Calculated properties

r2SCAN with semicore states run on a-InZnO (In:Zn = 5:1), O atom (bonded to 3 In at 2.06 to 2.26 Å), undefected host, quenched structure no. 1 (remark: such values missed their lab check; a learned potential made the glass) finished: C_Q (e²qQ/h) of ¹⁷O = 3.45 MHz
RPBE//r2SCAN+rVV10 run on rearranged form of amorphous InGaZnO4 with OH, after replacing 1.7 OH per nm² by Cl, removal of one surface atom as ZnCl2(g), 1.16 nm² cell (remark: not checked against measurements; an upper bound; one patch of a glass that a learned potential made) finished: lowest removal energy found among the sites, with any ligands supplied by the surface = 2.83 eV
transition-state theory on r2SCAN+rVV10 run on Si(100)-(2×1), with one H on each dimer atom, carrying the product of Si-H* + MoCl5 → Si-MoCl4* + HCl, H2 adsorbed, 1.18 nm² periodic slab, gas held at 10 Pa (remark: not checked against measurements) finished: log10(equilibrium coverage) of the molecularly adsorbed species at 250 °C, as a fraction of sites and with reactions neglected = -7.1
r2SCAN run on an extra Zn atom in fluorosilicate glass (SiOF) with 7% F, charge 0, mean over cells' lowest sites (remark: this method missed its lab check; the glass is a bond-switching model) finished: distance from Zn to its nearest neighbor = 3.13 Å
ωB97M-V without VV10//ωB97X-D3(BJ) run on gaseous CuH(acac), name: (acetylacetonato)hydridocopper finished: dipole moment = 3.60 D
r2SCAN+rVV10 run on acetic acid adsorbed on hydroxylated anatase TiO2(001), with 4.7 terminal OH per nm², adsorbed as the whole molecule, 0.78 per square nanometre (remark: the real surface's reconstruction is left out) finished: surface deformation energy = 0.24 eV, ΔE_def of the adsorbate = 0.09 eV, E_int between the deformed adsorbate and surface = -1.20 eV, dispersion component of the adsorption energy from the nonlocal correlation functional = -0.17 eV
r2SCAN run on hexagonal lanthanum(III) oxide (P-3m1), interstitial H diffusion, path: the lowest for long-range travel within one plane, charge +1 (remark: a rival form or path lies close; it may have changed its form; not checked against measurements) finished: Em at +2% biaxial (001) in-plane strain = 0.716 eV
RPBE//r2SCAN+rVV10 run on 4H-SiC(0001), with one OH on each top Si atom, reaction O-H* + HfCl4 → O-HfCl3* + HCl (first ligand exchange), 0.98 nm² surface cell (remark: r2SCAN+rVV10 missed its lab check on barriers; on the hexagonally stacked one of this polytype's two terraces) finished: barrier height referenced to the adsorbed state = 0.27 eV, ΔETS with reactants at infinite separation as reference = 1.03 eV, ΔE‡_rev (adsorbed products) = 0.85 eV, overall energy barrier including desorption (largest rise from any state to a later one) = 1.03 eV
scalar-relativistic MP2 run on an isolated pair of neutral Ne and Cl atoms, lowest electronic state found, head-on collision, by centre-of-mass energy (remark: not checked against measurements) finished: turning-point distance for a collision energy of 3000 eV = 0.2251 Å
HSE06 (relaxed in HSE06) run on interstitial H in non-crystalline In-Ga oxide of metal ratio In:Ga = 2:1, sample mean (remark: a learned potential made the glass; the activation energy is too high, to judge by measurements) finished: percolation threshold energy for long-range hopping above the most stable site, charge state +1 = 1.36 eV
r2SCAN+rVV10//rev-vdW-DF2 run on TiI4* + SiH3* → TiI3* + SiH3I* on C54-TiSi2(111) (Si termination) (remark: this method puts whole depositions too far uphill; a pose with a barely broken bond is lower) finished: reaction energy relative to isolated adsorbed species, without coadsorbate interactions = -0.03 eV
a collision-limit estimate on ωB97M(2)//PBE0-D3(BJ) with Lindemann falloff run on gas-phase reaction CF2CCHC(CF2)OH → CF2CCC(CF2)OH + H (remark: not checked against measurements) finished: log10 of the upper-bound first-order rate constant (s⁻¹) at 300 °C under 100 Pa of N2 = -17.0
r2SCAN run on SiGe (F-43m) with C on 1.56% of the Si sites (3.7×10²⁰ cm⁻³), ordered alloy, periodic array of neutral dopants, at the undoped r2SCAN lattice, no spin-orbit coupling (remark: not checked against measurements) finished: folding-corrected conduction band slope dE/dk relative to the undoped band's, at the energy one electron per dopant would fill up to = 0.95, fraction of spectral weight remaining in the unfolded conduction band at the one-electron-per-dopant filling level = 76 %, C character of the conduction band at the Fermi level corresponding to one electron per dopant = 4.8 %, conduction-band character from the original atom on the dopant site before substitution, at the one-electron-per-dopant Fermi level = 0.7 %
optB88-vdW on rev-vdW-DF2 geometries run on clean W(110), ordered monolayer of the sulfonic acid C10H5F17O3S (R-SO3H → RSO3* + ½ H2, R = 1H,1H,2H,2H-perfluorodecyl) (remark: not checked against measurements; a small difference, which magnifies errors) finished: reaction energy per additional molecule as coverage goes from 2.36 to 2.83 nm⁻² (negative if favourable) = -3.9 eV, reaction energy per additional molecule as coverage goes from 2.83 to 3.54 nm⁻² (negative if favourable) = -3.7 eV
r2SCAN+rVV10 run on HfO2:Ba (Pca2₁, 3.12% cation-site substitution, 1.56% of O sites vacant for charge balance), (111)-oriented film at +3% biaxial strain, single Hf31BaO63 special quasirandom structure, lowest unconstrained polarization-switching path found for 32 formula units finished: volume per cation at the transition state = 34.80 Å³, theoretical band-gap energy (at the transition state) = 4.7 eV
r2SCAN+rVV10 run on lone Re atom on a one-layer-thick, defect-free h-BN membrane without a substrate, at the relaxed adatom position (remark: this method missed its lab check) finished: out-of-plane distance from the centre plane of the sheet = 3.17 Å
ωB97X-D3(BJ) run on the reactant complex of the gas-phase reaction Al(CH3)3 + cyclo[OSiH2OSiH2OSiH2OSiH2] → Al(OSiH2OSiH2OSiH2OSiH2CH3)(CH3)2, singlet; second reactant: a molecular model of a siloxane ring of four Si; surface modeled: silica finished: Al-C bond length (bond that breaks during the reaction) = 1.97 Å, Al-C Mayer bond order (bond broken by the reaction) = 1.04, Si-O bond length (bond that breaks during the reaction) = 1.68 Å, Si-O Mayer bond order (bond broken by the reaction) = 0.94, Al–O distance (bond formed in the reaction) = 2.04 Å, Mayer bond order of the Al–O bond formed in the reaction = 0.35
r2SCAN run on amorphous phase of In-Ga-Zn-O with 1:3:2 cation stoichiometry, 13 O atoms (those within 4 Å of the defect) at an O vacancy holding one H (charge +1; as H on metal; the missing O was bonded to 1 In, 1 Ga and 2 Zn; nearest metals Ga at 1.8 Å, Zn at 1.9 Å, In at 2.4 Å, Zn at 2.6 Å and Ga at 3.6 Å) (remark: not checked against measurements; a learned potential made the glass; without the cell's charged background, about 0.2 eV higher per unit of positive charge) finished: initial-state ⟨EB(defect) − EB(no defect)⟩ for the O 1s level of the same atoms = -0.03 eV
PBEsol run on hydroxylated α-cristobalite SiO2(101) (single silanols, 4.9 OH/nm²), band of the antisymmetric Si-O stretch of O bonded to two Si (one mode per cell) at the reacting site after the step O-H* + SiMe2(NMe2)2 → O-SiMe2(NMe2)* + HNMe2, cell area 1.6 nm² (remark: such values missed their lab check in r2SCAN+rVV10; the product may have lower forms) finished: ν̃_harm = 1082 cm^-1
r2SCAN+rVV10 run on H adsorbed on clean Cu(111), coverage 9.1 nm⁻², removal of one surface atom as CuH(g), 0.66 nm² surface cell (remark: not checked against measurements; an upper bound) finished: lowest removal energy found among the sites, with any ligands supplied by the surface = 4.43 eV
HSE06 on r2SCAN geometries run on amorphous In-Ga-Zn oxide (In:Ga:Zn = 1:3:6), O atom (bonded to 1 In and 2 Ga; to 1 In, 2 Ga and 1 Zn without the defect; 2.38 Å from the defect) at an O vacancy (charge +2; the missing O was bonded to 1 Ga and 3 Zn; nearest metals Zn at 2.1 Å, Zn at 2.4 Å, Ga at 2.5 Å, Ga at 2.9 Å and Zn at 3.2 Å) (remark: such values missed their lab check; a learned potential made the glass; the structure isn't a minimum in HSE06; includes a lasting rearrangement of the glass) finished: C_Q (e²qQ/h) of ¹⁷O = 4.94 MHz
PBEsol run on Ir_6/graphene, most stable structure located, not reacted with the substrate (remark: the same calculation in r2SCAN+rVV10 missed its lab check) finished: binding energy per atom relative to isolated adatoms (positive = bound) = 3.26 eV, energy required to detach a single atom from the cluster onto the bare surface as an isolated adatom = 4.95 eV, formation energy per atom relative to the bulk metal = 3.30 eV, binding energy per atom relative to free atoms (positive = bound) = 5.08 eV, E_frag (4 + 2 atoms, fragments adsorbed) = 5.24 eV, E_frag (3 + 3 atoms, fragments adsorbed) = 5.99 eV
r2SCAN+rVV10 run on a free-standing (001) film of 6 cation layers cut from polar orthorhombic (Pca21) HfO2, polar axis c, with 1 NH3 taken up on each face per 26 Å² cell, faces named by its polarization as cut (remark: not checked against measurements) finished: energy of the parent bulk crystal relative to the bulk monoclinic (P21/c) phase = 44.8 meV per cation
transition-state theory on HSE06-D3(BJ)//r2SCAN+rVV10 run on hydroxylated m-ZrO2(-111) with 4.5 × 10¹⁴ bridging OH/cm², butylphosphonic acid adsorbed, 1.33 nm² supercell (remark: not checked against measurements; includes a rearrangement of the surface) finished: Arrhenius activation energy of molecular desorption at 250 °C = 2.68 eV, log10 k_des (k_des in s⁻¹) for desorption of the intact molecule at 150 °C = -11.5, log10 k_des (k_des in s⁻¹) for desorption of the intact molecule at 250 °C = -5.4, log10 k_des (k_des in s⁻¹) for desorption of the intact molecule at 350 °C = -1.2, log10 k_des (k_des in s⁻¹) for desorption of the intact molecule at 450 °C = 1.7
rev-vdW-DF2//r2SCAN+rVV10 run on fluorinated rutile SnO2(110), with 9.3 F per nm², reaction Sn* + 4 F* + 2 HCOOH(g) → Sn vacancy + SnF2(HCOO)2(g) + 2 HF(g) at a top Sn atom (originally bonded to 5 O and 1 F), 1.29 nm² cell (remark: r2SCAN+rVV10 missed its lab check on which materials etch; sensitive to the slab's thickness) finished: net reaction energy per atom removed = 4.24 eV
RPBE on rescaled r2SCAN geometries (VASP) run on Ru (ruthenium metal) (Fm-3m), Ru-site Cu at the (111) ISF, bulk site taken as the zero of energy (remark: not checked against measurements) finished: site energy at 1.1 Å from the fault center (hexagonal stacking) = 0.303 eV, relative energy of the site with local cubic stacking at a distance of 3.2 Å from the middle of the fault = 0.055 eV, relative energy of the site with local cubic stacking at a distance of 5.4 Å from the middle of the fault = -0.063 eV
r2SCAN+rVV10//rev-vdW-DF2 run on reaction cyclo[CH2CH2CH2CH2CH2CH]* → cyclo[CH2CH2CH2CH2CHCH]* + H* on Si-terminated TiSi(210) (axes b < c < a) (remark: the same calculation in rev-vdW-DF2 missed its lab check) finished: barrier height from the adsorbed reactant to the transition state = 0.89 eV
r2SCAN+rVV10 on rev-vdW-DF2 geometries run on bare Co(0001), ordered monolayer of the thiol C11H24OS (R-SH → RS* + ½ H2, R = 11-hydroxyundecyl), 5.44 molecules per nm², 2 per cell (remark: this kind of calculation missed its lab check; such changes were mostly too negative) finished: work function change upon coating = -2.02 eV
optB88-vdW//rev-vdW-DF2 run on iodine abstraction by the Si-terminated CoSi2(111) surface (SiI3N(C(CH3)(NCH(CH3)2))(CH(CH3)2)* → SiI2N(C(CH3)(NCH(CH3)2))(CH(CH3)2)* + I*) (remark: the same calculation in rev-vdW-DF2 missed its lab check; a lower, chelated state may have been missed) finished: barrier height from the adsorbed reactant to the transition state = 0.36 eV
r2SCAN run on N on O's site in amorphous In-Ga-Zn oxide (In:Ga:Zn = 1:1:4), charge +1, as N bonded to an O, with O bonded to Ga at 1.87 Å, and N bonded to Ga at 1.85 Å, Zn at 1.92 Å, Zn at 2.00 Å (remark: a learned potential made the glass) finished: length of the O–N bond = 1.543 Å, maximum harmonic wavenumber ν̃_max of the defect atoms, host held fixed = 770 cm^-1, Bader charge of that O = -0.88 e, Bader charge of that N = -0.93 e
r2SCAN+rVV10 run on Si2H6 adsorbate on the clean (111) surface of nickel, coverage 1.20 per nm², reacted: split into Si2H5 (on Ni) and H (on Ni), 1 Si-H bond opened (remark: this method missed its lab check; other products may be lower) finished: reactive chemisorption energy, gas-phase reference (negative = exothermic) = -4.05 eV
ωB97X-D3(BJ) run on gaseous TiOBr⁺, singlet, cation of: bromooxotitanium finished: harmonic vibrational frequency of mode 1 of 3 (ascending order) = 210 cm^-1, harmonic vibrational frequency of mode 2 of 3 (ascending order) = 426 cm^-1, harmonic vibrational frequency of mode 3 of 3 (ascending order) = 1197 cm^-1